Task: estimate the r2SCAN on rescaled PBEsol geometries result for a freestanding (100) thin film (t = 0.71 nm) of cobalt aluminide (CoAl) (space group Pm$\bar{3}$m) (5-atomic-layer slab, Al termination on both surfaces, 300 K, current ∥ [011]) (remark: not checked against measurements).
Answer: width-normalized ballistic conductance at ΔE$_F$ = -0.2 eV 6.93 G₀/nm, width-normalized ballistic conductance at ΔE$_F$ = -0.1 eV 6.60 G₀/nm, width-normalized ballistic conductance at ΔE$_F$ = +0.1 eV 6.86 G₀/nm and width-normalized ballistic conductance at ΔE$_F$ = +0.2 eV 7.19 G₀/nm

Q: What does LC-ωPBE-D3(BJ)/SMD//B3LYP-D4 give for Si-N bond scission by aqueous HF in Si(NH$_2$)$_3$-NHSiF$_3$ (a model cluster for Si3N4) (explicit solvation by 3 further H2O, 1 mol dm⁻³ etchant, by an associative mechanism) (remark: this method missed its lab check)?
A: The ΔG$_{RC}$ relative to isolated reactants (T = 25 °C) is 4.7 kJ/mol, the G$_{rel}$ of the 1st TS (forming Si–F bond, 25 °C, zero at separated reactants) is 16.9 kJ/mol, the Gibbs free energy of the first intermediate (adduct) relative to the separated reactants at 25 °C is -56.2 kJ/mol, the ΔG(IM2) relative to isolated reactants (adduct, T = 25 °C) is -17.7 kJ/mol, the Gibbs free energy of TS3 (Si–O bond formation with H transfer) relative to the separated reactants at 25 °C is 32.0 kJ/mol and the Gibbs energy ΔG at 25 °C of the third intermediate (an adduct) referenced to infinitely separated reactants is -64.4 kJ/mol.